Computed values

Ca7H12Br2 in P-6 | r²SCAN with spin–orbit coupling | valence spin splitting 8 meV | conduction spin splitting 4 meV
tetragonal Pu₂Hf₂O₅S₂ in I4/mmm | r²SCAN | volume 17 Å³/atom
monoclinic Tl₃Nd₂NpS₆ in C2/m | r²SCAN+rVV10 | electron mass (along a) 0.69 m_e | electron mass (along b) 0.73 m_e | electron mass (normal to the ab plane) 6.4 m_e
hexagonal YSiB in P6̄m2 | r²SCAN | wavelength (dip in reflectance) 610 nm | reflectance (dip in reflectance) 52 %